DFT results

AgTlMnTe2 in F222, at 2 GPa by HSE -> longest distance from Te to its first shell of neighbours 2.804 Å, change in volume -6.259 %